Simulation summary

| formula | symmetry | system | method | average volume per atom [Å³ per atom] |
|---|---|---|---|---|
| Sn2Pb3Si3 | Amm2, No. 38 | under biaxial strain of +0.75% in the (001) plane | GGA-PBEsol | 31.1 |
| NiCu3Al | I4mm | at 5 GPa | SevenNet-0 (machine-learned potential) | 11.8 |
| FeCo2NiPd | P1 | - | EAM (force field) | 12.0 |
| Ga3AlNSb3 | Pmm2 | - | PET-OMat-S (machine-learned potential) | 23.9 |